Calculated properties

A sheet of In2TeSe (P-3m1) (2 layers) was studied in HSE06+D3, where its ionization potential (IP) equals 5.95 eV.